First-principles data

Within PET-MAD-S 1.6 (machine-learned potential), a neutral P-on-Al antisite defect (next to 1 As and 3 P) in GaAl3P3As (space group Amm2, No. 38) (32-atom simulation cell, with respect to the elemental phases) is found to have a formation energy of 2.92 eV.
Within DFT-PBEsol, SrGe2Sb2 (space group C2/m, No. 12) is found to have a volume of 27.6 Å³/atom.
A substitutional O impurity at the C site in Ti3AuC (space group Pm-3m, No. 221) (sublattice concentration 1/8) was studied in DFT-HSE06, where its density of states within about 0.4 eV of the Fermi level equals 0.358 states/eV per atom.
Within DSH, Rb2MgI4 (space group I4/mmm, No. 139) is found to have a calculated band gap of 4.76 eV.
A (10-10) slab of RbNiBr3 (space group P63/mmc, No. 194) (6.3 Å thick film) was studied in WC (remark: not the ground state), where its calculated band gap equals 0.84 eV.
Within DFT-r2SCAN, a (010) slab of PtSeTe (space group P21/m, No. 11) (9.8 Å thick film) (remark: doubtful: it includes the strain energy of another functional's geometry) is found to have a surface energy of 0.87 J/m2.
Within DFT-PBEsol, NbPt (space group Pmma, No. 51) is found to have a density of states within about 0.4 eV of the Fermi level of 0.802 states/eV per atom.
A 2D sheet of CoAlCl6 (space group C2, No. 5) (thickness 1 layer) was studied in r2SCAN+rVV10, where its electron affinity equals 5.46 eV.
Within DFT-r2SCAN, Al2SiSe (space group I-42d, No. 122) is found to have a formation energy of -0.37 eV/atom.
Within PET-OMat-S (machine-learned potential), a substitutional Rb impurity at the K site (site 1 of 2) in K2ScTlCl6 (space group R3, No. 146) (sublattice concentration 1/8) is found to have a substitution energy of 0.00 eV.
A 2D sheet of LiCrBr4 (space group P2/m, No. 10) (2L) was studied in rVV10, where its calculated band gap equals 0.94 eV.
Within DFT-HSE06, SrCo6S8 (space group R-3, No. 148) (remark: doubtful: the average over energy may be far from the value at the Fermi level itself, and can even change the other way) is found to have a density of states within about 0.4 eV of the Fermi level of 0.314 states/eV per atom.